{"formula": "Au2HfMg", "sg": "Fm-3m", "xc": "SevenNet-0 (machine-learned potential)", "volume [Å³ per atom]": 18.8}
{"formula": "Hf4InRh", "sg": "P4/mmm", "case": "biaxially strained by +2.4% in the (001) plane", "xc": "r2SCAN", "volume [Å³ per atom]": 20.5}
{"formula": "MgScZn4", "sg": "Pmmm", "xc": "HSE06", "volume [Å³ per atom]": 17.4}
{"formula": "C4SiTi2V", "sg": "P3m1", "case": "uniaxial strain ε = -1.5% along [11-20]", "xc": "PET-OMat-S (machine-learned potential)", "volume [Å³ per atom]": 12.1}
{"formula": "Mo2Nb2Ti", "sg": "I4/mmm", "xc": "r2SCAN", "volume [Å³ per atom]": 16.7}
{"formula": "Al2HfRu", "sg": "F-43m", "xc": "PBEsol", "volume [Å³ per atom]": 15.4}
{"formula": "Cu4S3Se3Zr2", "sg": "Cm", "case": "biaxially strained by -3% in the (001) plane", "xc": "r2SCAN", "volume [Å³ per atom]": 19.5}
{"formula": "Ag2Ba2Br2SeTe", "sg": "P4mm", "xc": "HSE06", "volume [Å³ per atom]": 30.0}
{"formula": "Ga2In3Sb5", "sg": "R3m", "xc": "PET-OMat-S (machine-learned potential)", "volume [Å³ per atom]": 34.0}
{"formula": "PtCu2Zn3", "sg": "P4/mmm", "xc": "r²SCAN+SOC", "volume [Å³ per atom]": 13.0}
{"formula": "Ba2O6RuSr", "sg": "I4/m", "case": "biaxially strained by -1% in the (001) plane", "xc": "SOGGA11", "remark": "not the ground state", "volume [Å³ per atom]": 16.0}
{"formula": "AgAl2NaS4", "sg": "I-4", "xc": "HISS", "volume [Å³ per atom]": 21.9}